Calculated properties

solid C20H44Cl2N4Si2 (SMILES CC(C)(C)N1CCN(C(C)(C)C)[Si]1(Cl)[Si]1(Cl)N(C(C)(C)C)CCN1C(C)(C)C) (molecular crystal, space group P21/c, 4 formula units per primitive cell) was studied in rev-vdW-DF2 (remark: this method missed its lab check on differences between like compounds; this functional's sublimation energies depend on the pseudopotentials), where its static-lattice sublimation energy equals 145.0 kJ/mol, its Δ_subH at 298 K (approximated by static Δ_subE − 2RT) equals 140.0 kJ/mol, its negative of the intermolecular lattice energy equals 148.6 kJ/mol and its energy of the gas-phase optimised molecule relative to the isolated molecule in its crystal conformation equals -3.6 kJ/mol.
A Cl atom (bonded to B, and to Co of the surface; one of 3 alike) of intact adsorbed BCl3 on bare Co(0001) slab (θ = 1.19 nm⁻²) was studied in PBEsol ΔSCF on r2SCAN+rVV10 geometries (remark: not checked against measurements; at best metastable, as a reacted form is lower), where its Cl 2p3/2 binding energy shift relative to Cl bonded to B in gas-phase BCl3 (work function of the adsorbate-free surface added) equals -2.60 eV.
Within PBEsol on HSE06 geometries, the Bi–vacancy pair (Bi_Ge–V_Ge) in diamond-cubic Ge [Fd-3m, #227] (at the measured lattice, charge 0, spin 1/2, about Cs symmetry, nucleus: Ge with 4 Ge at 2.45 to 2.48 Å, 2.48 Å from the atom with the most spin, mean of 2 alike) (remark: probably depends on the cell's size; sensitive to the k-mesh) is found to have a local spin population from Voronoi analysis of 0.037 electrons.
Within r2SCAN+rVV10, a free-standing (001) film of 6 cation layers cut from brookite (Pbca) TiO2 (indexed on a 9.2 × 5.4 × 5.1 Å cell, with 1 × (O replaced by 2 Cl) on each face per 50 Å² cell) (remark: not checked against measurements; these methods wrongly put other TiO2 phases below rutile) is found to have a relative energy with respect to bulk rutile (P42/mnm) and isolated HCl and H2O molecules at 0 K of 187.5 meV per cation and an E_rel of the parent bulk (ref. bulk rutile, P42/mnm) of -15.8 meV per cation.
Within PBEsol ΔSCF on r2SCAN+rVV10 geometries, a C atom (in C3H9OSi; bonded to 2 H, O and C) of the adsorbed product of the step O-H* + SiHMe(OEt)2 → O-SiHMe(OEt)* + EtOH on OH-terminated amorphous SiO2 (4.1 OH nm⁻²) (θ = 0.69 nm⁻²) (remark: its lab check passed, but had no case like this; one small patch, and a learned potential made the glass; the surface is metastable, as it has a lower form; the product may have lower forms) is found to have a C 1s BE (vs. E_vac of the adsorbate-free surface, one-point calibration to experiment) of 292.07 eV.
Within r2SCAN molecular dynamics, the recoil ejection of F from the surface of Mo(110), with half a layer of O in threefold hollows (2×1), then modified (added F: 7.2 per nm²) (kick along the outward normal to the F atom, which has 3 F-Mo bonds to the surface and lies 0.02 Å below the highest atom, 1.12 nm² cell at 0 K, one trajectory after a recoil of 5.287 eV) is found to have a site-projected magnetic moment of the F (atomic spheres) at 7.6 fs of 0.00 Bohr magnetons, a site-projected magnetic moment of the F (atomic spheres) at 16.56 fs of 0.00 Bohr magnetons, a site-projected magnetic moment of the F (atomic spheres) at 25.85 fs of 0.00 Bohr magnetons, a site-projected magnetic moment of the F (atomic spheres) at 39.94 fs of 0.43 Bohr magnetons and a site-projected magnetic moment of the F (atomic spheres) at 56.84 fs of 0.51 Bohr magnetons.
Within HSE06 on r2SCAN geometries, an O atom (bonded to 3 In; 2.75 Å from the defect) at an O vacancy holding two H (charge +2; as one H on metal and a hydroxyl; the missing O was bonded to 4 In; nearest metals In at 2.1 Å, In at 2.1 Å, In at 2.4 Å, In at 2.6 Å and In at 3.5 Å) in non-crystalline In2O3 (remark: such values missed their lab check; a learned potential made the glass) is found to have a ¹⁷O quadrupole coupling C_Q (eQV_zz/h) of 5.24 MHz.
Within rev-vdW-DF2, CH2OH adsorbed on Ru(10-15) precovered with 1.8 acac per nm² (1.69 nm² cell, acac: acetylacetonate) is found to have a Bader net charge Q_ads of -0.15 e, a ΔΦ_ads of 0.01 eV and an upper end of the adsorbate's harmonic vibrational spectrum of 2985 cm^-1.
Within LAK on r2SCAN geometries, an O atom (bonded to 3 In and 1 Zn at 1.90 to 2.28 Å) in amorphous In-Ga-Zn oxide (In:Ga:Zn = 2:1:3) (defect-free, quenched sample 3) (remark: such values missed their lab check; a learned potential made the glass) is found to have a ¹⁷O quadrupole coupling C_Q (eQV_zz/h) of 1.48 MHz.
SiHCl3* → SiCl3* + H* on Co/Si-terminated CoSi(100) with 1.9 Cp/nm² preadsorbed (simulation cell of 1.56 nm² in the surface plane) was studied in r2SCAN+rVV10//rev-vdW-DF2 (remark: the same calculation in rev-vdW-DF2 missed its lab check on clean surfaces' barriers; any barrier to entering the layer is left out; the slab's lower magnetic state isn't used), where its E_TS relative to the gas-phase reactant equals -0.22 eV.
Within ωB97X-D3(BJ), the gas-phase ligand exchange Co(tmeda)Cl2 + AlI3 → Co(tmeda)ClI + AlClI2 (tmeda: tetramethylethylenediamine) is found to have a distance between the newly bonded Co and I atoms in the first product of 2.53 Å, a Co-I Mayer BO (bond formed, product 1) of 0.91 and a first product's Hirshfeld charge on cobalt of 0.23 e.
The ligand transfer F* + CH3OH → OCH3* + HF, which hands OCH3 to a top Ga atom (originally bonded to 3 F and 2 O) on fluorinated β-Ga2O3(010), with 11.6 F per nm² (1.37 nm² cell) was studied in HSE06-D3(BJ)//r2SCAN+rVV10 (remark: not checked against measurements; the surface is metastable, as it has a lower form), where its initial-state adsorption energy E_ads (negative values indicate binding) equals -1.70 eV, its E_rxn, isolated reactants to isolated products equals -0.22 eV, its ΔE from separated reactants to adsorbed products, prior to desorption equals -1.30 eV and its E_des of the gaseous product equals 1.09 eV.
an extra Co atom in amorphous ZrSiO4 (mean over cells' lowest sites) was studied in HSE06 on r2SCAN geometries (remark: not checked against measurements; a learned potential made the glass), where its charge-state transition level (+3/+2) referenced to the VBM equals 0.78 eV and its charge-state transition level (+2/+1) referenced to the VBM equals 3.82 eV.
Ni incorporated on the Mo sublattice (Ni_Mo) in 2H-MoSe2 [P63/mmc, #194] (using elemental reference phases for the atomic chemical potentials) was studied in HSE06 hybrid DFT (remark: a hybrid suits this metal reservoir poorly; not checked against measurements), where its formation energy (E_F = E_g/2) equals 3.81 eV, its lowest-formation-energy charge state at midgap equals -1 e, its formation energy (charge +1, Fermi level at VBM) equals 3.86 eV, its formation energy (charge 0, Fermi level at VBM) equals 3.94 eV, its formation energy (charge -1, Fermi level at VBM) equals 4.52 eV and its formation energy (charge -2, Fermi level at VBM) equals 5.69 eV.
Within BEEF-vdW + harmonic transition-state theory on rescaled rev-vdW-DF2 geometries and vibrations, O diffusion into the Si/Ti-terminated TiSi(210) surface (axes b < c < a, the most weakly bound atom of an adsorbed layer of 10.3 O atoms/nm² (10 per cell), with the others left on the surface, from its most stable site up to 2.15 Å deep to that 2.15 to 4.3 Å deep) (remark: not checked against measurements) is found to have a log₁₀(k/s⁻¹) at 200 °C of -17.9, a log₁₀(k/s⁻¹) at 300 °C of -12.5 and a log₁₀(k/s⁻¹) at 400 °C of -8.7.
The Sn–W complex (Sn_Hf–W_Hf) in monoclinic HfO2 [P21/c, #14] (global-minimum configuration found for each charge state) was studied in HSE06 hybrid DFT (remark: not checked against measurements), where its lowest eigenvalue of the elastic dipole tensor in charge state +2, with the Fermi level at the VBM (positive for lattice expansion) equals -12.0 eV, its intermediate principal value of the force dipole tensor (elastic dipole, positive for dilation of the crystal) in the +2 charge state, E_F at the valence band top equals -6.1 eV and its P_max(q = +2, E_F = E_VBM), largest eigenvalue of the elastic dipole tensor (positive = expansion) equals 3.8 eV.
Reacted Si2Cl6 (split into Cl5Si2 (on Ge) and Cl (on Si)) on adsorbate-free (100) surface of Si0.5Ge0.5 with p(2×2)-ordered tilted dimers (θ = 0.82 nm⁻²) was studied in r2SCAN on r2SCAN+rVV10 geometries (remark: one random arrangement of the alloy; other products may be lower), where its adsorption-induced vacuum level shift ΔE_vac (relative to the surface without adsorbate) equals -0.05 eV.
polar orthorhombic (Pca21) ZrO2 with Zn on 6.25% of the cation sites and W on 6.25% of the cation sites (stress-free, one quasi-random Zr28Zn2W2O64 cell, single domain, axis 1 the long one and 3 along the polarization as counted from fluorite) was studied in r2SCAN+rVV10, where its clamped-ion piezoelectric stress constant e33 equals 0.64 C/m2, its e33 − e33^(0), with e33^(0) the clamped-ion term equals -2.45 C/m2 and its C33 (clamped-ion) equals 426 GPa.
Vanadium incorporated on the Si sublattice in sinoite (Si2N2O) (charge -1, spin 1, about C1 symmetry, nucleus: N with 2 Si at 1.67 Å and 1 V at 1.95 Å, 1.95 Å from the atom with the most spin) was studied in HSE06 hybrid DFT, where its ¹⁴N isotropic hyperfine coupling constant equals -4.39 MHz, its ¹⁴N anisotropic hyperfine constant b (A∥ = a + 2b) equals 0.21 MHz, its local spin population from Voronoi analysis equals 0.029 electrons, its PAW-sphere s spin population of the atom equals -0.003 electrons and its net p-electron spin within the atom's projector augmented-wave sphere equals -0.003 electrons.
The C–O complex (C_N–O_N) in h-BN (at the measured lattice, charge +1, spin 1/2, about Cs symmetry, nucleus: N with 3 B at 1.43 to 1.46 Å, 2.53 Å from the atom with the most spin) was studied in HSE06 hybrid DFT, where its net p-electron spin within the atom's projector augmented-wave sphere equals 0.019 electrons.
An added Al atom in NiAl [Pm-3m, #221] (on a Ni site, having kicked out the Ni atom) was studied in LAK + defect scattering theory (remark: not checked against measurements; a host atom left its site as it relaxed; may depend on the cell's size), where its residual resistivity increase per at.% of defects, dilute limit equals 12.2 μΩ cm per at.%.
Within transition-state theory with Eckart tunneling on r2SCAN-D4//ωB97X-D3(BJ), the insertion channel of the gas-phase GeH2 + SiH(CH3)3 reaction leading to CH3GeH2SiH(CH3)CH3 (remark: the same calculation in ωB97M-V missed its lab check on rates; may be far slower at low pressure) is found to have a log10 of the high-pressure-limit rate constant (cm³ molecule⁻¹ s⁻¹) at 100 °C of -20.6, a log10 of the high-pressure-limit rate constant (cm³ molecule⁻¹ s⁻¹) at 200 °C of -19.2, a log10 of the high-pressure-limit rate constant (cm³ molecule⁻¹ s⁻¹) at 300 °C of -18.3 and a log10 of the high-pressure-limit rate constant (cm³ molecule⁻¹ s⁻¹) at 400 °C of -17.6.
Within ωB97M-V//ωB97X-D3(BJ), gaseous Ni(CH3CH(CH3)O)(acac) (acac: acetylacetonate) (remark: the singlet is spin-contaminated, so the true gap may be twice this) is found to have a singlet–triplet splitting E(S) − E(T) of 37.0 kJ/mol.
Within PBEsol on r2SCAN geometries, Mn hopping between interstitial positions in Nb [Im-3m, #229] (remark: not checked against measurements; a lower path may be missing) is found to have a dissolution energy of Mn at the rate-limiting saddle point (reference: bulk manganese) of 2.66 eV.